- 4H-carborundum, vacancy–boron defect pair (V_C–B_C), 4H polytype, charge 0, spin 1/2, on the quasi-cubic site of C and the quasi-cubic site of C, about C1 symmetry, nucleus: C with 4 Si at 1.87 to 1.88 Å, 4.87 Å from the atom with the most spin: r2SCAN on HSE06 geometries Voronoi atomic spin population ρ 0.037 electrons